DFT results

With transition-state theory on HSE06-D3(BJ)//r2SCAN+rVV10 with a ωB97M-V cluster correction, we obtain for the reaction GeH3CH3(g) → GeH2CH3* + H* (dissociative adsorption) at the two atoms of one dimer (bare Ge and bare Ge) on otherwise H-covered Ge(001) with a (2×1) reconstruction (slab model with a 2.56 nm² lateral cell) (remark: r2SCAN+rVV10 missed its lab check on barriers) a log10(rate/s⁻¹) per free site from the gas at 1 Torr, 300 °C of -0.5, a log10(rate/s⁻¹) per free site from the gas at 1 Torr, 400 °C of -0.1, a log10(rate/s⁻¹) per free site from the gas at 1 Torr, 500 °C of 0.2, a common logarithm of the rate constant in s⁻¹ for the adsorbed reactant to cross the barrier at 300 °C of 5.5, a common logarithm of the rate constant in s⁻¹ for the adsorbed reactant to cross the barrier at 400 °C of 6.5 and a common logarithm of the rate constant in s⁻¹ for the adsorbed reactant to cross the barrier at 500 °C of 7.2.

Calculations on the reaction O-Ti(C5H5)(NMe2)2* + NH3 → O-Ti(C5H5)(NH2)(NMe2)* + HNMe2 (co-reactant's ligand exchange; following O-H* + TiCp(NMe2)3 → O-Ti(C5H5)(NMe2)2* + HNMe2; the grafted Ti is bonded to one O of the surface) on α-cristobalite SiO2(101) surface with 4.9 single silanol groups/nm² (simulation box cross-sectional area: 1.63 nm2) with transition-state theory on r2SCAN+rVV10 (remark: this method missed its lab check on barriers; a higher saddle may lie on the way) yield a log10(r/s⁻¹) per free site from the gas at 1 Torr and 100 °C of -1.3, a log10(r/s⁻¹) per free site from the gas at 1 Torr and 200 °C of -0.8, a log10(r/s⁻¹) per free site from the gas at 1 Torr and 300 °C of -0.4, a log10(r/s⁻¹) per free site from the gas at 1 Torr and 400 °C of -0.1, a lg(k/s⁻¹) for passage over the barrier from the adsorbed state at 100 °C of -0.2 and a lg(k/s⁻¹) for passage over the barrier from the adsorbed state at 200 °C of 2.2.

Calculations on the etch step *AlCl + HCl(g) → *AlCl-Cl + H (on 1 O) (HCl splitting its H-Cl bond) on chlorinated α-Al2O3(0001), with 5.1 terminal Cl and 5.1 bridging OH per nm² (1.37 nm² cell) with transition-state theory on HSE06-D3(BJ)//r2SCAN+rVV10 (remark: not checked against measurements; a lower path may exist) yield a log10(r/s⁻¹) for barrier crossing per vacant site from the gas at 1 Torr and 25 °C of -7.0, a log10(r/s⁻¹) for barrier crossing per vacant site from the gas at 1 Torr and 250 °C of -3.1, a log10(r/s⁻¹) for barrier crossing per vacant site from the gas at 1 Torr and 600 °C of -1.0, a log10 of the rate constant in s⁻¹ for passage from the adsorbed state through the TS at 25 °C of 0.1 and a log10 of the rate constant in s⁻¹ for passage from the adsorbed state through the TS at 250 °C of 5.1.

With transition-state theory on r2SCAN+rVV10, we obtain for the etch step CH3Cl(g) → CH3 (on 1 Si) + Cl (on 1 Si) (CH3Cl breaking its C-Cl bond) on Si(111)-(2×2) in the adatom/rest-atom reconstruction, adsorbate-free (periodic surface cell, 1.54 nm² in area) (remark: not checked against measurements) a log10(rate/s⁻¹) per free site, from the gas at 1 Torr and 25 °C of 0.8, a log10(rate/s⁻¹) per free site, from the gas at 1 Torr and 250 °C of 1.2, a log10(rate/s⁻¹) per free site, from the gas at 1 Torr and 600 °C of 1.7, a lg(k/s⁻¹) at 25 °C, reactant already adsorbed of 5.1, a lg(k/s⁻¹) at 250 °C, reactant already adsorbed of 7.8 and a lg(k/s⁻¹) at 600 °C, reactant already adsorbed of 9.2.